{"compound": "V₂AgO₆", "space_group": "No. 2", "method": "DFT-r2SCAN", "remark": "doubtful", "orientationally averaged effective hole mass (harmonic average) [m0]": 4.023}
{"compound": "wurtzite AlAs", "system": "uniaxial strain ∥ [0001]: -1%", "method": "PBEsol+D3", "orientationally averaged effective hole mass (harmonic average) [m0]": 0.268, "total energy per atom referenced to zero strain [meV atom⁻¹]": 0.939, "uniaxial normal stress (compression negative) [GPa]": -1.429}